Simulation summary

[r2SCAN] interfacial N dangling bond backed by two Ga and one Al, with F added, in SiO₂ on the polar faces of Al₀.₂₅Ga₀.₇₅N, 1.1 Å deep in Al₀.₂₅Ga₀.₇₅N, interface 2, N-face (0001̄) Al₀.₂₅Ga₀.₇₅N/SiO₂ (remark: one site in one model; shallow levels aren't counted; a lower structure may be missing; the passivant doesn't stay bonded at the defect; the defect moves or rebonds away from this site): stable defect charge at E_F − E_V = 0, with E_V that of Al₀.₂₅Ga₀.₇₅N = 0.00 e, thermodynamically stable charge state at E_F = E_CBM in Al₀.₂₅Ga₀.₇₅N = -2 e
[r2SCAN] Si₂=N• dangling bond with added F near the polar-face Si₃N₄/Al₀.₂₅Ga₀.₇₅N interface, 4.6 Å deep in a-Si₃N₄ on N-face Al₀.₂₅Ga₀.₇₅N (0001̄), interface 2 (remark: one site in one model; shallow levels aren't counted; a lower structure may be missing; the passivant doesn't stay bonded at the defect; the defect moves or rebonds away from this site; a nearby site is lower; a lower state of another sort isn't counted; the carrier is trapped on other atoms nearby): stable defect charge at E_F − E_V = 0, with E_V that of Al₀.₂₅Ga₀.₇₅N = 1 e, thermodynamically stable charge state at E_F = E_CBM in Al₀.₂₅Ga₀.₇₅N = -2 e